First-principles data

## amorphous HfO2 on amorphous Al2O3, O atom (bonded to 1 Al at 1.71 Å and 1 Hf at 1.95 Å with an angle of 152°; 3.2 Å from the defect's centre; 0.4 Å into the amorphous HfO2 from the interface) at an O vacancy with added F (charge +1; 0.1 Å into the amorphous Al2O3 from the interface) in a stack
HSE06 ΔSCF results
remark: atoms' shifts narrowly missed their lab check; one small model of the interface; includes a wider rearrangement of the stack; atoms move off their sites
O 1s binding energy shift relative to the average inside the defect-free amorphous HfO₂: -0.55 eV

## amorphous In-Zn oxide (In:Zn = 1:1), O atom (neighbours Zn at 1.95 Å (which has 4 O), In at 2.10 Å (6 O), In at 2.12 Å (6 O), Zn at 2.34 Å (5 O)), defect-free, quenched sample 5
LAK ΔSCF on r²SCAN geometries results
remark: not checked against measurements; a learned potential made the glass
E_B(O 1s) − ⟨E_B(O 1s, defect-free film)⟩: -0.08 eV

## SiO₂/Si₀.₇₅Ge₀.₂₅(110) strained to Si, O atom (bonded to 2 Si at 1.60 Å with an angle of 122°; 4.0 Å from the defect's centre; 2.6 Å into the amorphous SiO2 from the interface) at a Si dangling bond (backed by three Si, a centre of the Pb family) with N in place of the Si (charge 0; 1.2 Å into the Si0.75Ge0.25 from the interface) in a stack
PBEsol ΔSCF on HSE06 geometries results
remark: atoms' shifts narrowly missed their lab check; one small model of the interface
O 1s binding energy shift relative to the average inside the defect-free amorphous SiO₂: -0.53 eV
initial-state contribution to the O 1s core-level shift relative to the mean line position inside defect-free amorphous SiO₂: -0.33 eV
screening contribution to the O 1s binding-energy shift with respect to the average inside the a-SiO₂ without the defect: -0.20 eV

## pristine titanium (0001) substrate, O atom (in CH3O; bonded to C, and to 3 Ti of the surface) of reacted MeOH (split into CH3O (on Ti) and H (on Ti)), coverage 0.84 per nm²
PBEsol ΔSCF on r²SCAN+rVV10 geometries results
remark: not checked against measurements; other products may be lower
core-level O 1s binding-energy shift (relative to O bonded to H and C in gaseous MeOH, after adding the adsorbate-free surface's work function): -2.14 eV

## HfO₂ film on the Si(001) substrate, O atom (bonded to 3 Hf at 2.10 to 2.20 Å; 2.5 Å from the defect's centre; 2.4 Å into the amorphous HfO2 from the interface) at a Si dangling bond (backed by three Si) with added OH (charge 0; 0.5 Å into the amorphous HfO2 from the interface) in a stack
r²SCAN ΔSCF on HSE06 geometries results
remark: atoms' shifts narrowly missed their lab check; one small model of the interface
E_B(O 1s, with defect) − E_B(O 1s, same atom without defect): 0.32 eV

## In-Zn-O in the amorphous phase (In:Zn at. ratio 2:1), O atom (of a hydroxyl; neighbours In at 2.18 Å (which has 5 O), In at 2.22 Å (4 O), In at 2.59 Å (6 O); H at 0.991 Å; 0.99 Å from the defect) at an O vacancy holding two H (charge +2; as one H on metal and a hydroxyl; the missing O was bonded to 4 In; nearest metals In at 1.9 Å, In at 2.4 Å, In at 2.5 Å, In at 2.9 Å and Zn at 3.5 Å)
HSE06 ΔSCF on r²SCAN geometries results
remark: a learned potential made the glass; without the cell's charged background, about 0.2 eV higher per unit of positive charge
E_B(O 1s) − ⟨E_B(O 1s, defect-free film)⟩: 1.41 eV

## amorphous In-Ga-Zn-O (In:Ga:Zn = 5:1:3), O atom (neighbours Zn at 1.89 Å (which has 4 O), Zn at 2.01 Å (4 O), Zn at 2.02 Å (4 O), In at 2.31 Å (5 O); 3.3 Å from the defect) at an O vacancy (charge +2; the missing O was bonded to 2 In and 2 Zn; nearest metals In at 2.1 Å, Zn at 2.4 Å, In at 2.5 Å, Zn at 2.7 Å and Zn at 2.9 Å)
LAK ΔSCF on r²SCAN geometries results
remark: not checked against measurements; a learned potential made the glass; includes a lasting rearrangement of the glass; without the cell's charged background, about 0.2 eV higher per unit of positive charge
E_B(O 1s) − ⟨E_B(O 1s, defect-free film)⟩: -0.28 eV

## clean rutile SnO₂(110) surface, O atom (in C5H7O2; bonded to C, and to Sn of the surface; one of 2 alike) of reacted acetylacetone (enol) (split into C5H7O2 (on Sn) and H (on O)), coverage 0.78 per nm²
PBEsol ΔSCF on r²SCAN+rVV10 geometries results
remark: not checked against measurements; other products may be lower
shift in oxygen 1s binding energy from that of oxygen bonded to carbon in acetylacetone vapor: 0.28 eV

## SiO₂ film on the Si(001) substrate, O atom (bonded to 2 Si at 1.64 to 1.65 Å with an angle of 153°; 3.9 Å from the defect's centre; 0.3 Å into the Si from the interface) at a Si dangling bond (backed by three Si, a model of the Pb1 centre) with added S (charge 0; spin moment 1 μB; 0.3 Å into the Si from the interface) in a stack
r²SCAN ΔSCF on HSE06 geometries results
remark: atoms' shifts narrowly missed their lab check; one small model of the interface; the mean of any spin-split line
E_B(O 1s, with defect) − E_B(O 1s, same atom without defect): -0.08 eV

## amorphous In-Ga-Zn-O (In:Ga:Zn = 2:1:2), O atom (of a hydroxyl; neighbours Zn at 1.94 Å (which has 4 O), In at 2.06 Å (5 O); H at 0.987 Å; 0.99 Å from the defect) at interstitial H (charge +1; as a hydroxyl; nearest metals Zn at 2.5 Å, In at 2.7 Å, Zn at 2.7 Å, In at 2.8 Å and In at 3.5 Å)
HSE06 ΔSCF on r²SCAN geometries results
remark: a learned potential made the glass; includes a lasting rearrangement of the glass; without the cell's charged background, about 0.2 eV higher per unit of positive charge
E_B(O 1s) − ⟨E_B(O 1s, defect-free film)⟩: 1.53 eV

## surface-hydroxylated m-ZrO₂(1̄11) (4.5 OH_br/nm²), O atom (in OS; bonded to S, and to Zr of the surface) of reacted SOCl2 (split into OS (on O and Zr), HCl (with H from the slab, on Zr) and Cl (on Zr)), coverage 0.75 per nm²
r²SCAN ΔSCF on r²SCAN+rVV10 geometries results
remark: not checked against measurements; other products may be lower
O 1s BE shift (reference: O attached to S in SOCl₂ vapor): -2.53 eV
O 1s CLS in the initial-state approximation, relative to O bonded to S in isolated SOCl₂ molecules: -1.26 eV
core-hole screening part of the O 1s CLS relative to O bonded to S in an isolated SOCl₂ molecule: -1.27 eV

## In-Ga-O in the amorphous phase (In:Ga at. ratio 1:1), O atom (neighbours Ga at 1.84 Å (which has 4 O), Ga at 1.84 Å (4 O), In at 2.16 Å (6 O); 3.86 Å from the defect) at an O vacancy (charge 0; the missing O was bonded to 1 In and 2 Ga; nearest metals Ga at 1.4 Å, In at 1.9 Å, Ga at 2.2 Å, In at 3.6 Å and Ga at 3.7 Å)
HSE06 ΔSCF on r²SCAN geometries results
remark: not checked against measurements; a learned potential made the glass
E_B(O 1s) − ⟨E_B(O 1s, defect-free film)⟩: 0.45 eV

## low-cristobalite SiO₂ (101) facet terminated by single silanols at 4.9/nm², O atom (in C2H6O2Sb; bonded to C and Sb; accepting an H bond from O) of the adsorbed product of the step O-Sb(OEt)2* + H2O → O-Sb(OH)(OEt)* + EtOH (earlier: Sb(OEt)3 binds at O-H and loses OEt as EtOH), coverage 0.61 per nm²
HSE06 ΔSCF on r²SCAN+rVV10 geometries results
remark: not checked against measurements; the product may have lower forms; less sure, as electrons probably drifted into a level that the hole pulls down
core-level O 1s binding-energy shift (relative to O bonded to C and Sb in gaseous Sb(OEt)3): 0.67 eV

## amorphous In-Ga-Zn-O (In:Ga:Zn = 5:1:6), O atom (neighbours Ga at 1.91 Å (which has 3 O), In at 2.10 Å (5 O), In at 2.20 Å (5 O); 3.1 Å from the defect) at an O vacancy with one H 2.0 Å away (charge -1; as H on metal; the missing O was bonded to 1 In, 1 Ga and 1 Zn; the metals nearest to the vacant site are Zn at 1.6 Å, Ga at 1.7 Å, In at 2.3 Å, Zn at 3.4 Å and In at 3.4 Å)
r²SCAN ΔSCF results
remark: not checked against measurements; a learned potential made the glass; it may ionize in a larger cell; metals trap two of the electrons, and in HSE06 such forms are almost never as stable as charge +1; without the cell's charged background, about 0.2 eV higher per unit of positive charge
E_B(O 1s) − ⟨E_B(O 1s, defect-free film)⟩: -0.65 eV

## amorphous In-Ga-Zn-O (In:Ga:Zn = 1:1:4), O atom (neighbours Zn at 1.86 Å (which has 2 O), Zn at 1.94 Å (4 O), In at 2.06 Å (5 O); 3.39 Å from the defect) at an O vacancy holding one H (charge -1; as H on metal; the missing O was bonded to 1 In and 3 Zn; nearest metals Zn at 1.7 Å, Zn at 1.9 Å, Zn at 2.0 Å, In at 2.4 Å and Zn at 3.6 Å)
LAK ΔSCF on r²SCAN geometries results
remark: not checked against measurements; a learned potential made the glass; it may ionize in a larger cell; metals trap two of the electrons, and in HSE06 such forms are almost never as stable as charge +1; includes a lasting rearrangement of the glass; without the cell's charged background, about 0.2 eV higher per unit of positive charge
E_B(O 1s) − ⟨E_B(O 1s, defect-free film)⟩: -0.88 eV

## ZrSiO4 [I41/amd], P on Si's site next to a vacancy of O, charge -3, atom: O with 1 P at 1.68 Å and 2 Zr at 2.16 to 2.36 Å, 1.5 Å from the defect
HSE06 ΔSCF on r²SCAN geometries results
remark: such values missed their lab check
binding-energy shift of the O 1s photoemission peak from its position in the defect-free material: -1.28 eV